- H-terminated Si(100)-(2×1) with one H per dimer atom, reaction Si-H* + SiCl4 → Si-SiCl3* + HCl (ligand exchange on a hydrogen-ended surface), surface cell area 1.18 nm²: transition-state theory on ωB97M-V//r²SCAN+rVV10 (remark: not checked against measurements) log10 k (s⁻¹) for barrier crossing from the adsorbed state, 300 °C -5.9, log10 k (s⁻¹) for barrier crossing from the adsorbed state, 400 °C -3.1